DFT results

With LAK on r2SCAN geometries, we obtain for a Zn atom (bonded to 4 O at 1.89 to 1.99 Å) (the lower in coupling of 2 such) in a-InGaZnO (In:Ga:Zn = 5:1:6) (pristine, quenched model 3) (remark: such values missed their lab check; a learned potential made the glass) a quadrupole coupling C_Q of ⁶⁷Zn of -18.6 MHz.

With LAK on r2SCAN geometries, we obtain for a Zn atom (bonded to 5 O; 3.46 Å from the defect) at interstitial H (charge -1; as H on metal; nearest metals Zn at 1.7 Å, Zn at 1.8 Å, Zn at 2.5 Å, Zn at 2.6 Å and Zn at 3.0 Å) in amorphous oxide of In and Zn in the atomic ratio 1:3 (remark: such values missed their lab check; a learned potential made the glass; usually not the lowest form at this charge; includes a lasting rearrangement of the glass) a quadrupole coupling C_Q of ⁶⁷Zn of 29.4 MHz.

With HSE06 on r2SCAN geometries, we obtain for a Zn atom (bonded to 3 O and 1 H; to 4 O without the defect; 1.95 Å from the defect) at an O vacancy holding two H (charge 0; as two H on metals; the missing O was bonded to 1 In and 3 Zn; nearest metals Zn at 1.9 Å, Zn at 2.1 Å, Zn at 2.3 Å, In at 2.6 Å and Zn at 3.1 Å) in a-InGaZnO (In:Ga:Zn = 1:1:4) (remark: such values missed their lab check; a learned potential made the glass) a quadrupole coupling C_Q of ⁶⁷Zn of 37.9 MHz.

With HSE06 on r2SCAN geometries, we obtain for a Zn atom (bonded to 5 O at 2.00 to 2.25 Å) in amorphous In-Ga-Zn oxide (In:Ga:Zn = 1:1:2) (defect-free, quenched sample 4) (remark: such values missed their lab check; a learned potential made the glass) a quadrupole coupling C_Q of ⁶⁷Zn of -10.0 MHz.

Calculations on a Zn atom (bonded to 4 O; 3.62 Å from the defect) at an O vacancy (charge +2; the missing O was bonded to 2 In and 1 Zn; nearest metals Zn at 2.0 Å, In at 2.0 Å, In at 2.6 Å, Ga at 3.1 Å and Ga at 3.2 Å) in amorphous InGaZnO4 cooled from the melt at 270 K/ps with LAK on r2SCAN geometries (remark: such values missed their lab check; a learned potential made the glass) yield a quadrupole coupling C_Q of ⁶⁷Zn of 26.8 MHz.

Calculations on a Zn atom (bonded to 5 O; 3.29 Å from the defect) at interstitial H (charge +1; as a hydroxyl; nearest metals Zn at 2.5 Å, Zn at 2.6 Å, In at 2.6 Å, In at 2.6 Å and Zn at 2.8 Å) in amorphous oxide of In and Zn in the atomic ratio 1:2 with LAK on r2SCAN geometries (remark: such values missed their lab check; a learned potential made the glass) yield a quadrupole coupling C_Q of ⁶⁷Zn of -18.0 MHz.

Calculations on a Zn atom (bonded to 5 O; 3.97 Å from the defect) at an O vacancy (charge 0; the missing O was bonded to 3 In; nearest metals In at 1.6 Å, In at 2.0 Å, In at 2.3 Å, In at 3.6 Å and In at 3.6 Å) in amorphous oxide of In and Zn in the atomic ratio 2:1 with HSE06 on r2SCAN geometries (remark: such values missed their lab check; a learned potential made the glass; it may ionize in a larger cell) yield a quadrupole coupling C_Q of ⁶⁷Zn of 11.0 MHz.

Calculations on a Zn atom (bonded to 6 O at 2.05 to 2.33 Å) in amorphous oxide of Ga and Zn in the atomic ratio 2:1 (pristine, quenched model 1) with HSE06 on r2SCAN geometries (remark: such values missed their lab check; a learned potential made the glass) yield a quadrupole coupling C_Q of ⁶⁷Zn of -19.2 MHz.